Crystal & Case & Theory & Remark & log10(R_W(110)/R_SiO$_2$) for uptake at 150 °C & log10(R_W(110)/R_SiO$_2$) for uptake at 250 °C & log10(R_W(110)/R_SiO$_2$) for uptake at 350 °C \\
\hline
bare tungsten(110) versus amorphous SiO$_2$, OH coverage 4.1 nm⁻² & initial uptake of HfCl4 after the inhibitor isopropanol (100 Pa; a layer with a one-molecule gap in each cell wherever it stays), precursor at 10 Pa & transition-state theory on rev-vdW-DF2//r²SCAN+rVV10 (no better than guessing on published processes) & this method missed its lab check on sticking probabilities; first steps on ideal surfaces, not a film's selectivity; one patch of a glass that a learned potential made; the slab has a lower form; this approach missed its lab check on selectivity; uptake on SiO2 is rough; uptake on W(110) is rough & 0.1 & 0.4 & 0.5 \\